Simulation summary

r2SCAN meta-GGA run on La₃RuSi₃ (space group C2/m, no. 12), (001) face, outermost layer LaSi, subsurface LaSi finished: electron work function = 2.55 eV
HSE06 hybrid DFT run on anatase TiO₂, defect pair of N substituting for O and Y substituting for Ti (remark: N_O–Y_Ti(+6) may not be converged; N_O–Y_Ti(+4) has rearranged away from the named sites; N_O–Y_Ti(+4) may not be converged; the host may rearrange around N_O–Y_Ti(+4); the host may rearrange around N_O–Y_Ti(+6)) finished: (+6/+4) transition level above the valence band = 1.20 eV, (+6/+4) transition level below the conduction band = 2.45 eV